{"compound": "tetragonal HfO3Sr", "space_group": "I4/mcm", "system": "(100) biaxial strain, ε = +1.5%", "method": "r²SCAN", "static dielectric constant": 37.5, "measured": "unstrained HfO3Sr (Pnma): static permittivity = 31 (ceramic, at 1 MHz)"}